DFT results

According to r2SCAN+rVV10, KInGa$_{2}$I$_{4}$ in P2/m, no. 10 has a hole effective mass along b of 0.26 m₀, a hole eff. mass (10° from [10−1]) of 0.27 m₀ and a hole eff. mass (10° from [101]) of 0.29 m₀.
According to r2SCAN+U, Cs$_{8}$Fe$_{2}$O$_{7}$ in P2$_{1}$/c, no. 14 has a hole effective mass at 14° from the normal to the bc plane of 17 m₀, a hole effective mass along b of 23 m₀ and a hole effective mass at 14 degrees from the crystallographic c direction of 38 m₀.
According to r²SCAN, Sr$_{2}$InTaO$_{6}$ in I4/m, no. 87 has a basal-plane hole effective mass of 3.7 m₀ and a hole effective mass along [001] of 1.8 m₀.
According to r2SCAN+rVV10, Cu$_{2}$Al$_{2}$Te$_{3}$Se in C2, no. 5 has a hole eff. mass (22° from ab-plane normal) of 0.29 m₀, a hole effective mass along b of 0.66 m₀ and a hole effective mass at 22° from the a axis of 1.7 m₀.